First-principles data

With HSE, we obtain for vacancy-compensated Yb-doped Pca2₁ HfO<sub>2</sub>, Yb on 6.25% of cation sites and vacancies on 1.56% of O sites (fully relaxed Hf<sub>30</sub>Yb<sub>2</sub>O<sub>63</sub> supercell, one special quasi-random structure) (remark: not checked against measurements) a K<sub>VRH</sub> of 214 GPa and a Hill-averaged shear modulus of 109 GPa.
With r²SCAN, we obtain for the Ir vacancy at the antiphase boundary on (110) in IrAl in Pm-3m (with a shift of 1/2[1-11], after sliding sideways from the ideal structure) a defect relaxation volume away from the fault, in the bulk-like region of -5.4 Å³.
With r²SCAN with HSE06 band edges, we obtain for As on Cu's site in Cu2O in Pn-3m (remark: a further charge may be stable) a most positive stable charge of 1 e.
Calculations on CHCO(ads) → CHC(ads) + O(ads) on Ru(0001) at an O precoverage of 11.8 nm⁻² (periodic surface cell of 1.02 square nanometres) with harmonic transition-state theory on r²SCAN+rVV10//rev-vdW-DF2 (remark: the same calculation in rev-vdW-DF2 missed its lab check on clean surfaces' barriers; an adsorbed state may be short-lived) yield a log10 k<sub>f</sub>(200 °C) in s⁻¹ of -13.8, a log10 k<sub>f</sub>(300 °C) in s⁻¹ of -9.4 and a log10 k<sub>f</sub>(400 °C) in s⁻¹ of -6.2.
Calculations on a hydrogen–hydrogen defect pair (H<sub>i</sub>–H<sub>i</sub>) in baddeleyite-type HfO<sub>2</sub> (charge state +1, total spin 1/2, approximate point group C1) with HSE (remark: this charge is never the stable one) yield a total hydrogen spin population of 0.01 electrons, a total hafnium spin population of 0.64 electrons and a total oxygen spin population of 0.35 electrons.
Calculations on the reaction SiH2CH3* → SiH* + CH4(g) (elimination from an adsorbed fragment; the group's CH3 leaves with one of its own H atoms) at two bonded surface atoms (Si-SiH2CH3 and Si-H) on H-terminated Si(110) except at the reaction site (1.25 nm² simulation cell) with transition-state theory on ωB97M-V//r²SCAN+rVV10 with a CCSD(T) cluster correction (remark: not checked against measurements) yield a decadic logarithm of the kinetic constant in 1/s from the starting configuration of the reaction path at 400 °C of -8.0, a decadic logarithm of the kinetic constant in 1/s from the starting configuration of the reaction path at 600 °C of -3.0, a decadic logarithm of the kinetic constant in 1/s from the starting configuration of the reaction path at 800 °C of 0.1 and a decadic logarithm of the kinetic constant in 1/s from the starting configuration of the reaction path at 1000 °C of 2.3.
Calculations on an O atom (bonded to 1 In and 3 Zn; 3.61 Å from the defect) at interstitial H (charge +1; as a hydroxyl; nearest metals Ga at 2.3 Å, Ga at 2.7 Å, Zn at 2.7 Å, In at 2.8 Å and Zn at 3.0 Å) in a-InGaZnO<sub>4</sub> (cooling rate 270 K/ps) with r²SCAN (remark: not checked against measurements; a learned potential made the glass; without the cell's charged background, about 0.2 eV higher per unit of positive charge; with the core hole its sign may differ) yield an initial-state chemical shift of the O 1s binding energy from its mean in the defect-free film of -0.12 eV and a change in the atom's initial-state O 1s binding energy on introducing the defect of 0.21 eV.
Calculations on a niobium substitutional on tungsten (Nb<sub>W</sub>) in 2H-WSe<sub>2</sub> in P6<sub>3</sub>/mmc (growth conditions chosen to minimise the dopant's formation energy, chemical potentials of -1.6 eV (Nb) and -0.42 eV (W) referenced to the elements) with r²SCAN+rVV10 with HSE06 band edges (remark: not checked against measurements) yield a ΔE<sub>f</sub>(q = -1) with the Fermi energy at the VBM of 0.35 eV and a defect formation energy with E<sub>F</sub> halfway between the VBM and CBM of -0.40 eV.
Calculations on an O atom (bonded to 2 In and 1 Zn; 2.85 Å from the defect) at an O vacancy (charge 0; the missing O was bonded to 1 In, 1 Ga and 2 Zn; nearest metals In at 1.4 Å, Zn at 1.8 Å, Zn at 2.6 Å, Ga at 3.0 Å and Ga at 3.6 Å) in a-InGaZnO (In:Ga:Zn = 3:1:2) with LAK on r²SCAN geometries (remark: such values missed their lab check; a learned potential made the glass) yield a ¹⁷O quadrupole coupling constant (C_Q) of 5.27 MHz.
Calculations on the gas-phase dissociative electron attachment e⁻ + LaCl3(OMe2) → LaCl3⁻ + Me2O with r²SCAN-D4//ωB97X-D3(BJ) (remark: not checked against measurements) yield a thermodynamic threshold energy at 0 K of -0.34 eV.
Calculations on a Zn atom (bonded to 5 O; 3.55 Å from the defect) at an O vacancy (charge 0; the missing O was bonded to 2 In, 1 Ga and 1 Zn; nearest metals Ga at 1.7 Å, Zn at 1.7 Å, In at 2.5 Å, In at 3.0 Å and Ga at 3.5 Å) in a-InGaZnO (In:Ga:Zn = 5:1:3) with r²SCAN (remark: such values missed their lab check; a learned potential made the glass) yield a nuclear quadrupole coupling constant C_Q of ⁶⁷Zn of -11.9 MHz and an asymmetry parameter η of the electric field gradient tensor of 0.60.
Calculations on a t-ZrO<sub>2</sub> (101) slab in vacuum (P42/nmc, 3 cation layers) (4 adsorbed H<sub>2</sub>O per face per 45 Å² surface unit cell, indices based on a 3.6 × 3.6 × 5.2 Å unit cell) with HSE06 on r²SCAN+rVV10 geometries (remark: this method missed its lab check; sensitive to the arrangement of H; the k-mesh can miss a band edge) yield an ionisation energy I from bulk E<sub>v</sub> (mean of top and bottom faces) of 6.62 eV.